{"formula": "amorphous Ga2O3 (a-Ga2O3)", "case": "Ga atom (with a share of the trapped electrons; neighbours O at 1.87, 1.90 and 1.94 Å; nearest metal Ga at 2.39 Å; 4.55 Å from the defect) at interstitial H (charge -1; as a hydroxyl; nearest metals Ga at 2.5 Å, Ga at 2.5 Å, Ga at 2.8 Å, Ga at 3.0 Å and Ga at 3.0 Å)", "xc": "HSE06 on r²SCAN geometries", "remark": "such values missed their lab check; a learned potential made the glass; metals trap two of the electrons, and in HSE06 such forms are almost never as stable as charge +1; includes a lasting rearrangement of the glass", "quadrupole interaction constant C_Q of the ⁷¹Ga nucleus [MHz]": 16.2, "η (EFG)": 0.51}
{"formula": "melt-quenched amorphous InGaZnO4 (quench rate 270 K/ps)", "case": "Ga atom (bonded to 4 O; to 5 O without the defect; 2.35 Å from the defect) at an O vacancy holding one H (charge +1; as H on metal; the missing O was bonded to 2 In and 2 Ga; nearest metals Ga at 1.8 Å, In at 2.1 Å, Ga at 2.3 Å, In at 2.5 Å and In at 3.6 Å)", "xc": "DFT (r2SCAN)", "remark": "such values missed their lab check; a learned potential made the glass", "quadrupole interaction constant C_Q of the ⁷¹Ga nucleus [MHz]": -13.9, "η (EFG)": 0.59}
{"formula": "amorphous InGaZnO_x (In/Ga/Zn molar ratio 2/1/1)", "case": "Ga atom (bonded to 4 O at 1.80 to 1.95 Å), defect-free quenched configuration #7", "xc": "DFT (r2SCAN)", "remark": "such values missed their lab check; a learned potential made the glass", "quadrupole interaction constant C_Q of the ⁷¹Ga nucleus [MHz]": -24.0, "η (EFG)": 0.84}
{"formula": "amorphous InGaZnO_x (In/Ga/Zn molar ratio 1/3/2)", "case": "Ga atom (bonded to 4 O; 3.27 Å from the defect) at interstitial H (charge +1; as a hydroxyl; nearest metals Ga at 2.5 Å, In at 2.6 Å, Zn at 2.7 Å, Ga at 2.9 Å and Ga at 3.3 Å)", "xc": "HSE06 on r²SCAN geometries", "remark": "such values missed their lab check; a learned potential made the glass", "quadrupole interaction constant C_Q of the ⁷¹Ga nucleus [MHz]": 17.9}
{"formula": "amorphous In-Ga-Zn oxide (In:Ga:Zn = 4:2:3)", "case": "Ga atom (bonded to 5 O; 3.78 Å from the defect) at an O vacancy holding one H (charge +1; as H on metal; the missing O was bonded to 3 In and 1 Zn; nearest metals In at 2.1 Å, In at 2.3 Å, Zn at 2.3 Å, In at 2.4 Å and Zn at 3.2 Å)", "xc": "DFT (r2SCAN)", "remark": "such values missed their lab check; a learned potential made the glass; the sign means little, as η is near 1", "quadrupole interaction constant C_Q of the ⁷¹Ga nucleus [MHz]": -7.2, "η (EFG)": 0.95}
{"formula": "amorphous In-Ga-Zn oxide (In:Ga:Zn = 2:2:1)", "case": "Ga atom (bonded to 4 O; 3.50 Å from the defect) at interstitial H (charge -1; as a hydroxyl; nearest metals Zn at 2.4 Å, Zn at 2.5 Å, In at 2.8 Å, In at 2.9 Å and In at 2.9 Å)", "xc": "LAK on r²SCAN geometries", "remark": "such values missed their lab check; a learned potential made the glass; metals trap two of the electrons, and in HSE06 such forms are almost never as stable as charge +1; includes a lasting rearrangement of the glass", "quadrupole interaction constant C_Q of the ⁷¹Ga nucleus [MHz]": -14.1}
{"formula": "amorphous In-Ga-Zn oxide (In:Ga:Zn = 1:2:1)", "case": "Ga atom (bonded to 5 O; to 4 O without the defect; 2.86 Å from the defect) at an O vacancy (charge 0; the missing O was bonded to 1 In and 2 Ga; nearest metals In at 1.6 Å, Ga at 1.7 Å, Ga at 2.9 Å, In at 3.1 Å and Zn at 3.4 Å)", "xc": "DFT (r2SCAN)", "remark": "such values missed their lab check; a learned potential made the glass; includes a lasting rearrangement of the glass", "quadrupole interaction constant C_Q of the ⁷¹Ga nucleus [MHz]": 22.1, "η (EFG)": 0.77}
{"formula": "a-In-Ga-O (cation ratio In:Ga = 1:5)", "case": "Ga atom (bonded to 5 O; 3.75 Å from the defect) at an O vacancy (charge +2; the missing O was bonded to 1 In and 3 Ga; nearest metals In at 2.0 Å, Ga at 2.2 Å, Ga at 2.4 Å, Ga at 2.8 Å and Ga at 3.3 Å)", "xc": "HSE06 on r²SCAN geometries", "remark": "such values missed their lab check; a learned potential made the glass; includes a lasting rearrangement of the glass", "quadrupole interaction constant C_Q of the ⁷¹Ga nucleus [MHz]": -22.4}